CoPdRu2Si6W2 [Fmm2, no. 42] was studied in DFT-PBEsol, where its ΔH_f equals -0.2 eV/atom. Within HSE03, the (100) surface of SbScY [P4/nmm, no. 129] (thickness t = 8.6 Å) is found to have a calculated band gap of 0.0 eV. The (001) surface of NbTi2 [I4/mmm, no. 139] (thickness t = 8.7 Å) was studied in DFT-r2SCAN, where its density of states within about 0.2 eV of the Fermi energy equals 1.685 states/eV per atom. Within r2SCAN+SOC, IrKSe2 [R-3m, no. 166] is found to have a directional harmonic mean hole mass ⟨1/m_h*⟩⁻¹ of 0.928 m_e. Within r2SCAN+SOC, TeTi5 [Cmmm, no. 65] is found to have a mean atomic volume of 18 Å^3/atom. B20 AlPt was studied in HSEsol, where its density of states within about 0.4 eV of the Fermi energy equals 0.192 states/eV per atom. Within SG4, a Li-on-Pd substitution (site 2 of 3) in Mg2Pd3Sn2 [R3m, no. 160] (1 of 12 replaced) (remark: doubtful: it includes the strain energy of another functional's geometry) is found to have a ΔE_sub of 1.0 eV. The (100) surface of MnCo [Pmma] (9.7 Å film) was studied in DFT-HSE06, where its calculated band gap equals 0.0 eV. Within DFT-PBEsol, C6HfSi4Zr [Cm, no. 8] is found to have a longitudinal sound speed in the polycrystalline material of 7.218 km/s, a transverse wave speed c_T in a polycrystalline solid of 3.452 km/s and a θ_D^el of 504.2 K. The (110) surface of MgSc2Fe [P4/mmm] (8.8 Å film) was studied in DFT-PBEsol, where its E_surf equals 1.5 J m-2. Within DFT-HSE06, Cd4HgS4Se [Imm2] is found to have a calculated band gap of 1.4 eV. MnRh2Ti [P4/mmm, no. 123] was studied in r2SCAN+rVV10, where its density of states within about 0.4 eV of the Fermi energy equals 0.291 states/eV per atom, its spin polarisation in the vicinity of the Fermi level equals 10.07 % and its maximum atom-resolved spin moment equals 4.136 Bohr magnetons. A (010) thin film of Nb3Ru (around 9 Å thick, {110} surface in the parent cubic setting, substitutional V on the outermost Nb sites) was studied in DFT-PBEsol (remark: doubtful), where its density of states within about 0.2 eV of the Fermi energy equals 1.126 states/eV per atom. The (100) surface of As2GaIn5Sb4 [C2, no. 5] (thickness t = 13.4 Å) was studied in DFT-HSE06, where its calculated band gap equals 0.7 eV. Within DFT-HSE06, a P-on-Se substitution (next to 2 Sc and 4 Y) in ScSe2Y [P4/mmm, no. 123] (1 of 16 replaced) is found to have a ΔE_sub of -0.5 eV. NiY2Zn [P4/mmm, no. 123] was studied in DFT-PBEsol, where its c13 equals 55.48 GPa, its c33 equals 117.4 GPa, its c44 equals 33.92 GPa, its polycrystalline Poisson's ratio ν (Hill average) equals 0.302, its longitudinal sound speed in the polycrystalline material equals 4.518 km/s and its transverse wave speed c_T in a polycrystalline solid equals 2.406 km/s.